Calculated properties

According to RPBE, orthorhombic Ti5Ge4 [Pnma] (remark: +1.34 eV on another face) has an adsorption energy of H less that of N by RPBE of 0.63 eV.
According to RPBE, ZrWGe4 [P6422] (slab: large) (remark: +0.04 eV on another face) has an adsorption energy of H less that of N by RPBE of 0.44 eV.